Simulation summary

3C-SiC (space group F-43m) doped with 1.5×10²¹ cm⁻³ Zn occupying 3.12% of the C sites (periodic array of neutral dopants, at the undoped r2SCAN lattice, no spin-orbit coupling) was studied in r²SCAN (remark: not checked against measurements), where its band velocity relative to the undoped band's (corrected for the array's band folding, valence band, at the level that one hole per dopant would reach) equals 0.93, its spectral weight kept by the unfolded band (valence band, at the level that one hole per dopant would reach) equals 71 %, its share of the band on Zn (valence band, at the level that one hole per dopant would reach) equals 0.8 % and its share of the band on the replaced atom before doping (valence band, at the level that one hole per dopant would reach) equals 2.3 %.